First-principles data

According to r2SCAN, orthorhombic Al2Ca2O9Sn2 (Pbcn) has an electron effective mass for density of states calculations of 0.40 mₑ, an electron effective density of states (Nc) at 300 K of 6.4e+18 per cm³, an energy of the next conduction band above the lowest one of 0.58 eV, a hole effective mass of 5.9 mₑ, a DOS effective mass m*_DOS (holes) of 7.3 mₑ and a VB effective density of states at 300 K of 4.9e+20 per cm³. According to r2SCAN, monoclinic AmK5O6 (C2/m) has a nearest-neighbour bond length d(Am–O) of 2.00 Å and a nearest-neighbour bond length d(K–O) of 2.62 Å. At the r2SCAN level, hexagonal Cu2Se7U3 (P63) shows a volume of 22.6 Å³ per atom. At the r2SCAN level, YbGa2 (P63/mmc) shows a ratio of absorption cross-section to particle volume for a small sphere suspended in water at wavelengths of 400 to 700 nm of 9.7 μm²/μm³ and a ratio of absorption cross-section to particle volume for a small sphere suspended in water at wavelengths of 700 to 1350 nm of 4.2 μm²/μm³. At the r2SCAN level, orthorhombic Ge3InLa4 (Pmm2) shows a formation enthalpy of -0.86 eV/atom. According to r2SCAN, rhombohedral Ga2MgRuSc4 (R-3m) has an ε_2^inter(0.5 eV) of 36, an ε_2^inter(0.75 eV) of 39, an ε_2^inter(1 eV) of 29, an ε_2^inter(1.25 eV) of 22, an ε_2^inter(1.5 eV) of 20 and an ε_2^inter(2 eV) of 24. At the r2SCAN level, Au5In2Al (Cm) shows a width of the energy range where the principal components of Re ε differ in sign of 0.00 eV and a mean imaginary dielectric constant ε₂ due to interband transitions at wavelengths of 800 to 2500 nm of 63. At the r2SCAN level, rhombohedral In3Sr4 (R-3) (remark: metallic, and in good metals electrons carry most of the heat) shows a K/μ of 1.68, a longitudinal elastic wave velocity (v_l) of 3.25 km s⁻¹, a shear-wave speed c_s of 1.87 km s⁻¹, a v_m of 2.08 km s⁻¹, a Debye temperature θ_D of 189 K and a minimum lattice thermal conductivity of 0.36 W/m-K. According to r2SCAN+rVV10, rhombohedral Sb2Se3 (R-3c) has a 5s-projected electron count per Sb site in the occupied bands of 1.9, a DOS-weighted average of E − E_VBM over occupied Sb 5s states of -9.06 eV, a 5p-projected electron count per Sb site in the occupied bands of 2.4, a 4p-projected electron count per Se site in the occupied bands of 4.5 and a DOS-weighted average of E − E_VBM over occupied Se 4p states of -3.21 eV. According to HSE06, monoclinic S3Y2 (C2/c) has a calculated smallest direct gap of 2.71 eV and a calculated E_g (with SOC) of 2.66 eV. As measured, S3Y2 (monoclinic, P21/m) has a band gap of 2.58 eV. According to r2SCAN, hexagonal RhTiZn6 (P-6m2) (remark: metallic, and in good metals electrons carry most of the heat) has a K/μ of 2.70, a longitudinal elastic wave velocity (v_l) of 4.88 km s⁻¹, a shear-wave speed c_s of 2.43 km s⁻¹, a v_m of 2.73 km s⁻¹, a Debye temperature θ_D of 337 K and a minimum lattice thermal conductivity of 0.93 W/m-K. At the r2SCAN+U level, rhombohedral CoO12Re2Sr4 (R-3m) shows a spacing between the uppermost valence band and the next one of like spin of 0.07 eV. According to r2SCAN+U+rVV10, triclinic BiBr6Cu2 (P-1) has a calculated smallest direct gap of 0.37 eV and a calculated E_g (with SOC) of 0.30 eV. According to r2SCAN+rVV10 shifted to the HSE06 gap, C16H15Br3S2 (P-1) has a refractive index at 589 nm in a direction 25° from the a axis of 1.62, a refractive index for 589 nm light polarised at an angle of 24° to the b-axis of 2.02 and a refractive index n for 589 nm light polarised at 46° to the c axis of 2.25. According to HSE06, K6H2ICl3 (C2/m) has a calculated VBM–CBM gap of 4.69 eV. According to r2SCAN, orthorhombic Au2Ga4SrY (Amm2) has a R(450 nm) of 57 %, a R(550 nm) of 55 %, a R(633 nm) of 57 % and a R(650 nm) of 58 %. According to r2SCAN, tetragonal Co2ScZn4 (I4/mmm) has a Sc 3d PDOS at E_F (states/eV/Sc atom) of 0.60, a Co 3d PDOS at E_F (states/eV/Co atom) of 0.69 and a Zn 3d PDOS at E_F (states/eV/Zn atom) of 0.012. According to r2SCAN, BaOsH9 (P63/mmc) has a 5p-projected electron count per Ba site in the occupied bands of 6.0, a centroid of the occupied Ba 5p PDOS (E_F = 0) of -14.83 eV, a 5d-projected electron count per Os site in the occupied bands of 6.9, a centroid of the occupied Os 5d PDOS (E_F = 0) of -6.77 eV, a 1s-projected electron count per H site in the occupied bands of 1.2 and a centroid of the occupied H 1s PDOS (E_F = 0) of -6.44 eV. At the r2SCAN level, triclinic Cu9La20O40 (P-1) shows a spacing between the uppermost valence band and the next one of like spin of 0.00 eV. According to r2SCAN, Zr4ReZn3 (P4/mmm) has a CIE 1976 lightness of 77, a colour parameter a* of 1, a CIE b* of -1 and a C* value in CIELAB color space of 1. According to r2SCAN, orthorhombic Ca2Si4YZn4 (Immm) has an elastic stiffness constant C44 of 64.0 GPa, an elastic stiffness constant C55 of 54.7 GPa and an elastic stiffness constant C66 of 47.6 GPa. At the r2SCAN level, rhombohedral CaHg2O6Te (R-3) shows a 2p-projected electron count per O site in the occupied bands of 5.1 and a DOS-weighted average of E − E_VBM over occupied O 2p states of -2.38 eV. According to r2SCAN, hexagonal In3Ti4 (P6/mmm) has a d ln M/d ln V of 14.3 and a bulk modulus B of 96.1 GPa. According to r2SCAN, tetragonal Ga2MgN4Si (I-42m) has a modulus of rigidity (G) of 111 GPa, a Young's modulus E of 280 GPa, a Poisson ratio of 0.26, a crystal density of 4.70 g cm⁻³, a bulk modulus B of 194 GPa and an elastic anisotropy index Aᵁ of 1.3.